| crystal | theory | remark | result |
|---|---|---|---|
| SnS2 (0001) (P-3m1) on a Bi2Se3 (0001) (R-3m) substrate | r2SCAN+rVV10 | - | work of separation 0.225 J/m²; shortest interfacial contact distance 3.47 angstrom; interfacial dipole energy 0.0113 eV |
| ZrRh3 (100) (Pm-3m) on a NiSb (10-10) (P63/mmc) substrate, lattice match 3 | r2SCAN+rVV10 | - | work of separation 3.14 J/m²; shortest interfacial contact distance 2.51 angstrom; V_CPD 0.00879 eV |
| Fm-3m Ba2MgWO6(110) on I-42d AgInS2(110) | r2SCAN+rVV10 | - | work of separation 0.666 J/m²; shortest interfacial contact distance 2.11 angstrom; interfacial dipole energy -1.24 eV |
| I41/a BaWO4(001) on P-4m2 AlInAs2(001) [zincblende (100)] | r2SCAN+rVV10 | - | work of separation 0.769 J/m²; shortest interfacial contact distance 2.39 angstrom; interfacial dipole energy -0.992 eV |
| Na2PtO2 (010) (Immm) on an YScO3 (001) (Pnma) substrate, lattice match 4 | r2SCAN+rVV10 | - | work of separation 1.20 J/m²; shortest interfacial contact distance 2.19 angstrom; interfacial dipole energy -1.05 eV |
| MoTe2 (0001) (P63/mmc) on a Sr3P4 (010) (Fdd2) substrate | r2SCAN+rVV10 | - | work of separation 0.438 J/m²; shortest interfacial contact distance 3.36 angstrom; interfacial dipole energy 0.895 eV |
| Sn (110) (I41/amd) on a TiGe2 (111) (Fddd) substrate, lattice match 2 | r2SCAN+rVV10 | - | work of separation 1.39 J/m²; shortest interfacial contact distance 2.72 angstrom; V_CPD 0.0111 eV |
| Fm-3m PbSe(100) on Pmc21 ScAlN2(010) [wurtzite (10-10)] | r2SCAN+rVV10 | - | work of separation 1.24 J/m²; shortest interfacial contact distance 2.37 angstrom; interfacial dipole energy 1.34 eV |
| Cmcm ZrGe2(021) on Cmcm HfGe2(021) | r2SCAN+rVV10 | - | work of separation 2.70 J/m²; shortest interfacial contact distance 2.55 angstrom; V_CPD 0.000284 eV |
| K2PtS2 (001) (Immm) on a BiVO4 (010) (C2/c) substrate | r2SCAN+rVV10 | - | work of separation 0.591 J/m²; shortest interfacial contact distance 2.66 angstrom; interfacial dipole energy -2.91 eV |
| HfS2 (0001) (P-3m1) on a Se (10-10) (P3121) substrate | r2SCAN+rVV10 | - | work of separation 0.244 J/m²; shortest interfacial contact distance 3.39 angstrom; interfacial dipole energy 0.0604 eV |
| Sc2C (0001) (P-3m1) on a Cu (111) (Fm-3m) substrate | r2SCAN+rVV10 | - | work of separation 3.31 J/m²; shortest interfacial contact distance 2.58 angstrom; V_CPD -0.759 eV |
| Al2O3 (100) (C2/m) on a CdZnTe2 (100) (P-4m2) [zincblende (110)] substrate | r2SCAN+rVV10 | - | work of separation 0.224 J/m²; shortest interfacial contact distance 3.22 angstrom; interfacial dipole energy 0.0713 eV |
| Zn3Mo2O9 (001) (P21/m) on an AgCl (111) (Fm-3m) substrate | r2SCAN+rVV10 | - | work of separation 0.563 J/m²; shortest interfacial contact distance 2.34 angstrom; interfacial dipole energy -0.607 eV |
| Pnma Co2Si(001) on Cmc21 K2S3(100) | r2SCAN+rVV10 | this method failed a lab check: work of separation | work of separation 2.60 J/m² |
| Pt (111) (Fm-3m) on a PrHg (111) (Pm-3m) substrate | r2SCAN+rVV10 | - | work of separation 3.67 J/m²; shortest interfacial contact distance 2.79 angstrom; V_CPD 3.13 eV |